Simulation summary

Cu2 In1 Mo1 O4 [R-3m, no. 166] by r2SCAN+U => net magnetic moment μ 0.00 Bohr magnetons per atom